DFT results

A (100) film of Ni₂MnGa (approximately 8 Å in thickness, {110}-oriented with respect to the parent tetragonal axes) was studied in PBEsol, where its WF equals 4.57 eV.
A neutral missing O atom in rhombohedral Sr₂LaRuO₆ (R3̄) (30-atom host supercell) was studied in r2SCAN (remark: not the ground state), where its M_tot per cell equals 5 μB and its maximum local spin moment equals 1.332 μB.